lanthanum nickel germanide LaNiGe (P63/mmc) / r2SCAN meta-GGA / formation enthalpy -0.75 eV per atom
UPdIn (P-62m), (10-10) surface, 12.4 Å film / DFT (PBEsol) / magnetic moment per atom 0.85 Bohr magnetons per atom
intermetallic Mg2La3Ag (C2/m) / TASK / average DOS within approximately ±0.4 eV of the Fermi level 0.791 states/eV per atom
barium iridium arsenide BaIr2As2 (I4/mmm), (100)-oriented surface, 8.1 Å thick / optB88-vdW (remark: doubtful: it includes the strain energy of another functional's geometry) / γ_surf 1.07 J m-2
monoclinic BaIrO3 (C2/m), Co substituting for Ir (site 2 of 4), 1 in 6 / HSEsol / net μ_spin per cell 4 μ_B / largest local spin magnetic moment μ_spin 0.824 μ_B
SrRhCoSn2 (P4/nmm) / PET-OMat-S (machine-learned potential) / volume per atom 21.6 Å3/atom
Mo2S3Te (C2/m), sheet, 1 layer / rVV10 / orientationally averaged effective hole mass (harmonic average) 4.156 mₑ
Zr2BTe (P63/mmc), (11-20)-oriented surface, 7.2 Å thick / HSE06 hybrid DFT (remark: doubtful: it includes the strain energy of another functional's geometry) / γ_surf 1.83 J m-2